Calculated properties

[r²SCAN+rVV10] one Mn atom on free-standing monolayer 1H-WSe2 with two Se vacancies, one in each face and as close as they can be, where it lands (remark: this method missed its lab check): vertical distance from the sheet midplane = 1.95 Å
[r²SCAN+rVV10] single Ti adatom on a free-standing pristine 1T-PtS2 monolayer, at its deepest site: vertical distance from the sheet midplane = 0.39 Å, QTAIM charge of Ti = 1.81 e, Hirshfeld spin population of Ti, N↑ − N↓ = 0.00 μ_B, total magnetisation = 0 μ_B, d_min(Ti–S) = 2.31 Å, d_min(Ti–Pt) = 2.42 Å